{"formula": "amorphous InGaZnO4 with 6.9 OH per nm²", "case": "C atom (bonded to O and 2 C, and to O of the surface) of intact adsorbed hexafluoroacetylacetone (enol), coverage 0.86 per nm²", "xc": "r2SCAN ΔSCF on r2SCAN+rVV10 geometries", "remark": "not checked against measurements; one small patch, and a learned potential made the glass; the surface is metastable, as it has a lower form; at best metastable, as a reacted form is lower; a bond of the surface opens", "core-level C 1s binding-energy shift (relative to C bonded to O and 2 C in gaseous Hhfac, 1.23, 1.43 and 1.54 Å from its heavy neighbours) [eV]": -0.95, "initial-state part of the C 1s shift (relative to C bonded to O and 2 C in gaseous Hhfac, 1.23, 1.43 and 1.54 Å from its heavy neighbours) [eV]": 0.08, "final-state (screening) part of the C 1s shift (relative to C bonded to O and 2 C in gaseous Hhfac, 1.23, 1.43 and 1.54 Å from its heavy neighbours) [eV]": -1.03}
{"formula": "decomposition of adsorbed Zn(C₂H₅)F to adsorbed ZnF and adsorbed C₂H₅ on the Ir(111) surface", "xc": "optB88-vdW//rev-vdW-DF2", "remark": "this method puts whole depositions too far uphill", "reaction energy (each species adsorbed separately) [eV]": -0.73}
{"formula": "copper (Cu)", "sg": "Fm3̄m", "case": "C–vacancy complex, C adjacent to 5 Cu, including the cost of creating the vacancy, diamond as the carbon source", "xc": "r2SCAN meta-GGA", "remark": "not checked against measurements", "solution energy (without zero-point energy) [eV]": 3.59}
{"formula": "Cu at the Σ9 (114)[1-10] symmetric tilt grain boundary in bcc Mo", "case": "most stable interstitial site, one solute atom per 0.84 nm²", "xc": "r2SCAN meta-GGA", "remark": "this method missed its lab check", "segregation energy from a substitutional site in bulk Mo (negative if bound) [eV]": -0.34}
{"formula": "amorphous ZrF4", "case": "reaction Zr* + 4 F* + 3 CH4(g) → Zr vacancy + ZrF(CH3)3(g) + 3 HF(g) at a top Zr atom (originally bonded to 6 F), 1.39 nm² cell", "xc": "HSE06-D3(BJ)//r2SCAN+rVV10", "remark": "r2SCAN+rVV10 missed its lab check on which materials etch; one site of one small amorphous model", "overall reaction energy per atom removed [eV]": 9.80}
{"formula": "amorphous indium gallium zinc oxide with an atomic ratio of In:Ga:Zn = 2:1:3", "case": "random atom, no defects introduced", "xc": "r2SCAN ΔSCF", "remark": "not checked against measurements; a learned potential made the glass", "core-level Ga 2p binding-energy shift (relative to its element's mean in the defect-free film, mean over 4 sites) [eV]": 0.05, "core-level Ga 2p binding-energy shift (relative to its element's mean in the defect-free film, lowest of 4 sites) [eV]": -0.11, "core-level Ga 2p binding-energy shift (relative to its element's mean in the defect-free film, highest of 4 sites) [eV]": 0.18, "scatter (1σ) of the core-level Ga 2p binding-energy shift (over 4 sites) [eV]": 0.12, "core-level In 3d binding-energy shift (relative to its element's mean in the defect-free film, mean over 4 sites) [eV]": 0.11, "core-level In 3d binding-energy shift (relative to its element's mean in the defect-free film, lowest of 4 sites) [eV]": -0.23}
{"formula": "S-site N in free-standing GaS single layer", "xc": "HSE06 hybrid DFT", "remark": "such sites, shapes and spins missed their lab check", "net spin moment (charge +1) [μB]": 0.0, "distance from the N atom to its nearest neighbour, Ga (charge +1) [Å]": 1.79, "Bader charge of the N atom (charge +1) [e]": -1.57, "net spin moment (charge 0) [μB]": 1, "distance from the N atom to its nearest neighbour, Ga (charge 0) [Å]": 1.94, "Bader charge of the N atom (charge 0) [e]": -1.30}
{"formula": "m-hafnium oxide", "case": "barium substitutional on hafnium neighboring a hydrogen interstitial defect, charge -1, C1 symmetry, local vibrational mode: the 2nd highest of 2, a bend or wag of H across its bond to O", "xc": "r2SCAN meta-GGA", "harmonic wavenumber [cm-1]": 947, "harmonic wavenumber (¹⁸O in place of ¹⁶O at an O 0.97 Å from the defect's H) [cm-1]": 944}